Computed values

[r2SCAN] tetragonal ordered CdS0.5Te0.5 [P-4m2], uniaxially strained by +2.4% along [100]: energy difference ΔE with respect to the unstrained lattice = 2.163 meV/atom, σ (uniaxial, tension positive) = 1.037 GPa
[rev-vdW-DF2] rhombohedral PtN2O2 [R-3m], (0001) in-plane biaxial strain of +4.5%, no out-of-plane cell relaxation: energy difference ΔE with respect to the unstrained lattice = 37.33 meV/atom, mean in-plane stress σ_∥ (positive = tensile) = 9.294 GPa
[PET-MAD-S 1.6 (machine-learned potential)] rhombohedral Na2LiAg3C6 (sodium lithium silver carbide) [R32], uniaxially strained by +1.5% along [11-20]: energy difference ΔE with respect to the unstrained lattice = 0.095 meV/atom, σ (uniaxial, tension positive) = 0.165 GPa
[r2SCAN] monoclinic Ga3AlPSb3 [Cm], under biaxial strain of +2% in the (010) plane: energy difference ΔE with respect to the unstrained lattice = 8.574 meV/atom, mean in-plane stress σ_∥ (positive = tensile) = 2.519 GPa
[r²SCAN+D3(BJ)-ATM] Hf2S3Se [Pm], -0.75% biaxial strain in the (100) plane: energy difference ΔE with respect to the unstrained lattice = 1.393 meV/atom, mean in-plane stress σ_∥ (positive = tensile) = -1.289 GPa
[rVV10] monoclinic Sn2ZrF8 (tin zirconium fluoride) [C2/m], under biaxial strain of -1.2% in the (001) plane: energy difference ΔE with respect to the unstrained lattice = 0.922 meV/atom, mean in-plane stress σ_∥ (positive = tensile) = -0.698 GPa
[PET-MAD-S 1.6 (machine-learned potential)] tetragonal K4GaBr5 (potassium gallium bromide) [I4], under biaxial strain of +1% in the (001) plane: energy difference ΔE with respect to the unstrained lattice = 0.816 meV/atom, mean in-plane stress σ_∥ (positive = tensile) = 0.355 GPa
[PBEsol] trigonal Al2Tl2SSe3 [P3m1], under biaxial strain of -2% in the (0001) plane: energy difference ΔE with respect to the unstrained lattice = 6.686 meV/atom, mean in-plane stress σ_∥ (positive = tensile) = -2.499 GPa
[rSCAN] ScInAl2N4 [P-4m2], -1.2% biaxial strain in the (100) plane: energy difference ΔE with respect to the unstrained lattice = 4.101 meV/atom, mean in-plane stress σ_∥ (positive = tensile) = -4.266 GPa
[PET-OMAD-S (machine-learned potential)] tetragonal MgCd2S3 (magnesium cadmium sulfide) [I-4m2], uniaxially strained by +1.5% along [001]: energy difference ΔE with respect to the unstrained lattice = 0.441 meV/atom, σ (uniaxial, tension positive) = 0.403 GPa
[r2SCAN] orthorhombic LiInSSe [I2_12_12_1], uniaxial [100] strain of +3%, laterally clamped: energy difference ΔE with respect to the unstrained lattice = 3.138 meV/atom, σ (uniaxial, tension positive) = 1.349 GPa
[r2SCAN] orthorhombic KCN [Pmmn], under +4.5% shear between [001] and [100]: energy difference ΔE with respect to the unstrained lattice = 0.639 meV/atom, shearing stress = 0.219 GPa
[SevenNet-l3i5 (machine-learned potential)] orthorhombic ordered Mg0.75Hg0.25S [Cmmm], under +5.4% shear between [100] and [010]: energy difference ΔE with respect to the unstrained lattice = 6.199 meV/atom, shearing stress = 1.934 GPa
[r2SCAN] monoclinic Zn4SSeTe2 [Cm], uniaxially strained by +1.5% along [010]: energy difference ΔE with respect to the unstrained lattice = 1.279 meV/atom, σ (uniaxial, tension positive) = 1.091 GPa
[PBEsol] Mg2SiO4 [Cmc21], -1.2% biaxial strain in the (001) plane: energy difference ΔE with respect to the unstrained lattice = 3.036 meV/atom, mean in-plane stress σ_∥ (positive = tensile) = -4.751 GPa
[PBEsol] orthorhombic In3AlAs2Sb2 [Cmm2], uniaxially strained by -0.5% along [010]: energy difference ΔE with respect to the unstrained lattice = 0.167 meV/atom, σ (uniaxial, tension positive) = -0.335 GPa
[PBEsol] rhombohedral Be2CdZn2S5 (beryllium cadmium zinc sulfide) [R3m], (11-20) in-plane biaxial strain of +3%, no out-of-plane cell relaxation: energy difference ΔE with respect to the unstrained lattice = 18.47 meV/atom, mean in-plane stress σ_∥ (positive = tensile) = 5.095 GPa
[PET-MAD-S 1.6 (machine-learned potential)] rhombohedral ZnInF6 (zinc indium fluoride) [R-3], under +5.4% shear between [0001] and [1-100]: energy difference ΔE with respect to the unstrained lattice = 4.474 meV/atom, shearing stress = 1.979 GPa
[SevenNet-0 (machine-learned potential)] BiSbO3 [Pna21], -1.5% uniaxial strain along [100]: energy difference ΔE with respect to the unstrained lattice = 0.597 meV/atom, σ (uniaxial, tension positive) = -0.681 GPa
[PET-MAD-S 1.6 (machine-learned potential)] Zr3GeO8 [I-42m], +1% biaxial strain in the (110) plane: energy difference ΔE with respect to the unstrained lattice = 2.614 meV/atom, mean in-plane stress σ_∥ (positive = tensile) = 3.622 GPa
[PBEsol] NbFeSb [F-43m], -1% biaxial strain in the (001) plane: energy difference ΔE with respect to the unstrained lattice = 4.458 meV/atom, mean in-plane stress σ_∥ (positive = tensile) = -3.975 GPa
[r²SCAN+D3(BJ)] rhombohedral SrBi2O4 (strontium bismuth oxide) [R-3m], uniaxially strained by +4.5% along [11-20] (remark: doubtful: this method may have relaxed the cell to another structure than the given one): energy difference ΔE with respect to the unstrained lattice = 0.001 meV/atom, σ (uniaxial, tension positive) = 1.295 GPa
[optPBE-vdW] rhombohedral BSiPN4 [R3], under biaxial strain of +1.5% in the (10-10) plane: energy difference ΔE with respect to the unstrained lattice = 7.175 meV/atom, mean in-plane stress σ_∥ (positive = tensile) = 6.470 GPa
[rVV10] Mo2S2SeTe [Cm], +2% biaxial strain in the (100) plane, other dimensions held: energy difference ΔE with respect to the unstrained lattice = 10.55 meV/atom, mean in-plane stress σ_∥ (positive = tensile) = 3.869 GPa